First-principles data

TiCr₂Cu₅O₈ (space group C2/m, #12) / r²SCAN+U / bulk modulus B_0 139 GPa
YbYI5 (space group P21/c) / r²SCAN+rVV10 / volumetric mass density 5.27 g/cc / energy above the convex hull of competing phases 64 meV/atom / cohesive energy E_c 3.59 eV atom⁻¹
InMoN2 (space group C2/m) / DFT (r2SCAN) / formation energy from the elements -0.22 eV atom⁻¹
NiLa₄Sb₅ (space group Pmm2, #25) / r²SCAN+rVV10 / mean atomic volume 30.7 A^3/atom